Calculated properties

crystal  system  functional  remark  result
gaseous NHMe⁻  singlet, anion of: methylaminyl radical  ωB97X-D3(BJ)  -  shortest bond distance r(C–H) 1.105 Å; r_max(C–H) 1.127 Å; distance between C and N 1.437 Å; d(N-H) 1.023 Å
gaseous Ni(vtms)(CO)  name: carbonyl(vinyltrimethylsilane)nickel  ωB97M-V//ωB97X-D3(BJ)  not checked against measurements  adiabatic electron affinity 0.61 eV
reaction Al(CH3)3* → Al(CH3)2* + CH3* on Al-terminated RuAl(100) precovered with 1.9 tmm per nm²  1.07 nm² cell, tmm: trimethylenemethane  harmonic transition-state theory on optB88-vdW//rev-vdW-DF2  the same calculation in rev-vdW-DF2 missed its lab check on clean surfaces' barriers; may be too fast, as any rise to the separated fragments isn't counted  log10 of the forward rate constant in s⁻¹ at 200 °C 1.7; log10 of the forward rate constant in s⁻¹ at 300 °C 3.6; log10 of the forward rate constant in s⁻¹ at 400 °C 5.0; decadic logarithm of the reactive sticking coefficient at 300 °C in the absence of blocking by the layer -2.8
Si-I  interstitial Ni, atoms exchanged with reservoirs of the pure elements  r2SCAN with HSE06 band edges  a lower state may be missing  defect formation enthalpy with the Fermi energy at midgap 0.76 eV; preferred defect charge q with the electron chemical potential at mid-gap 0.00 e